Simulation summary

r2SCAN+U run on Cu₂MnCr₃O₈ [R3̄m] finished: net magnetic moment μ = 0.79 Bohr magnetons per atom
r2SCAN+SOC run on Be₄WO₇ [F4̄3m] finished: SO split-off energy = 0.011 eV, hole-band spin splitting = 0.00 meV, conduction band spin-splitting energy = 0.00 meV
DFT (r2SCAN) run on tricalcium orthophosphate [P2₁/c] finished: me* (DOS) = 0.60 mₑ, NC (300 K) = 1.2e+19 cm^-3, energy distance from the lowest conduction band to the next = 1.13 eV, hole effective mass = 10 mₑ, effective hole mass for density of states calculations = 13 mₑ, NV (300 K) = 1.2e+21 cm^-3
DFT (r2SCAN) run on NbCoAl [Amm2] finished: volume scaling exponent of the magnetic moment = 5.87, hydrostatic bulk modulus = 161 GPa
DFT (r2SCAN) run on Mg2Ni6N [Fm-3m] finished: NN Ni–N separation = 1.88 Å, NN Mg–Ni separation = 2.60 Å
hybrid DFT (HSE06) run on Rb3NaCa2F9 [P-3m1] finished: calculated band gap = 0.00 eV
DFT (r2SCAN) run on Pu₂Pt₄GaSi₃ [P4̄m2] finished: electronic density of states N(EF) with SO coupling = 0.72 per eV per atom
DFT (r2SCAN) run on MgMn₂S₄ [I4₁/amd] finished: Mn 3d PDOS per atom integrated over occupied states = 5.2, normalized first moment of the occupied Mn 3d projected density of states about EF = -3.49 eV, S 3p PDOS per atom integrated over occupied states = 5.0, normalized first moment of the occupied S 3p projected density of states about EF = -3.36 eV
DFT (r2SCAN) run on RbSrCuF6 [Imma] finished: spacing between the uppermost valence band and the next one of like spin = 0.35 eV
r2SCAN+rVV10 run on La₄N₂Se₃ [Pnma] finished: conduction-band effective mass = 1.10 mₑ
r2SCAN+rVV10 run on CuInI₄ [I4̄] finished: effective mass of conduction electrons within the a–b plane = 0.39 mₑ, electron effective mass along [001] = 0.79 mₑ
DFT (r2SCAN) run on HfWMn₂ [Fm3̄m] finished: Hf 5d PDOS per atom integrated over occupied states = 3.2, normalized first moment of the occupied Hf 5d projected density of states about EF = -2.93 eV, W 5d PDOS per atom integrated over occupied states = 4.9, normalized first moment of the occupied W 5d projected density of states about EF = -3.09 eV, Mn 3d PDOS per atom integrated over occupied states = 6.0, normalized first moment of the occupied Mn 3d projected density of states about EF = -2.00 eV
DFT (r2SCAN) run on NaLi₂TaO₄ [I4̄2m] finished: Ta 5d PDOS per atom integrated over occupied states = 2.5, normalized first moment of the occupied Ta 5d projected density of states about the VBM = -2.55 eV, O 2p PDOS per atom integrated over occupied states = 5.0, normalized first moment of the occupied O 2p projected density of states about the VBM = -1.40 eV
r2SCAN+rVV10 run on KCuHfTe₂S [Cmcm] finished: principal component of the electric field gradient at the potassium site = 1.16 ×10²¹ V/m², asymmetry parameter of the electric field gradient at K = 0.50, magnitude of e²qQ/h at the K site = 1.69 MHz, highest pure quadrupole resonance frequency of potassium = 0.878 MHz, principal component of the electric field gradient at the copper site = 2.82 ×10²¹ V/m², asymmetry parameter of the electric field gradient at Cu = 0.78
DFT (r2SCAN) run on Ba₂Pd₂Zn₁₅ [R3̄m] finished: average Bader volume of Ba = 24.9 Å3, average Bader volume of Pd = 18.9 Å3, average Bader volume of Zn = 16.2 Å3
hybrid DFT (HSE06) run on BaSr₂ZnO₄ [Cmcm] finished: calculated smallest direct gap = 4.37 eV, calculated fundamental gap including spin–orbit effects = 4.33 eV
DFT (r2SCAN) run on HfAu₂Zn [P6₃/mmc] finished: wavelength of the reflectance dip = 690 nm, reflectance R(λ_dip) = 39 %
DFT (r2SCAN) run on Ni₃Rh₃S₈ [R3̄m] finished: net magnetic moment μ = 0.00 Bohr magnetons per atom
DFT (r2SCAN) run on Ag3Au4Al2 [C2/m] finished: C_abs/V of a small sphere in water (400–700 nm) = 20 μm²/μm³, C_abs/V of a small sphere in water (700–1350 nm) = 3.0 μm²/μm³
r2SCAN+rVV10 run on La₃AlTe₆ [Cmc2₁] finished: pressure coefficient of the band gap dE_g/dP = -65.0 meV/GPa, calculated band gap volume deformation potential = 2.61 eV, calculated direct band gap deformation potential ∂Eg,dir/∂ln V = 2.00 eV, hydrostatic bulk modulus = 40.2 GPa
DFT (r2SCAN) run on Gd₃NiSi₂ [Pnma] finished: mean Bader effective charge QB of Gd = 1.38 e, mean Bader effective charge QB of Ni = -0.93 e, mean Bader effective charge QB of Si = -1.61 e
r2SCAN shifted to the HSE06 gap run on α-Gd₂NCl₃ finished: long-wavelength index of refraction = 2.01, ε∞ = 4.04, index of refraction n for 589 nm light = 2.06, static electronic birefringence = 0.043, birefringence value (Δn) at λ = 589 nm = 0.050, Abbe value = 30
DFT (r2SCAN) run on Zr₆MnAu [I4/mmm] finished: C11 = 149 GPa, C12 = 72.2 GPa, C13 = 92.0 GPa, C33 = 104 GPa, C44 = 59.8 GPa, C66 = 38.1 GPa
DFT (r2SCAN) run on Y2CuSn4 [Amm2] finished: electronic density of states N(EF) with SO coupling = 0.29 per eV per atom
r2SCAN+U+rVV10 run on Co₂PoO₃Cl₂ [P2₁/m] finished: conduction-band effective mass = 7.00 mₑ
DFT (r2SCAN) run on GaAl₂Ge [R3m] finished: real part of the relative permittivity at 633 nm = -20, imaginary relative permittivity (2nk) at 633 nm = 49
DFT (r2SCAN) run on YIr₃Ge₂ [P6/mmm], 193Ir Mössbauer resonance finished: Ir isomer shift relative to Ir metal = -0.63 mm/s
DFT (r2SCAN) run on Sc₂Mn₂Fe₁₅ [R3̄m] finished: shortest Fe–Fe bond length = 2.42 Å, shortest Mn–Mn bond length = 2.56 Å, NN Sc–Mn separation = 2.94 Å
hybrid DFT (HSE06) run on PbRe2O6 [R-3m] finished: size of the largest magnetic moment inside any rhenium atomic sphere = 0.69 μ_B
DFT (r2SCAN) run on EuIrGa₂ [Cmcm] finished: net magnetic moment μ = 1.74 Bohr magnetons per atom
r2SCAN+U run on K₃Zn₂FeF₉ [C2/m] finished: Curie–Weiss temperature = -7.7 K
DFT (r2SCAN) run on La₂Ir₂Al [Immm], 193Ir Mössbauer resonance finished: Ir isomer shift relative to Ir metal = 1.48 mm/s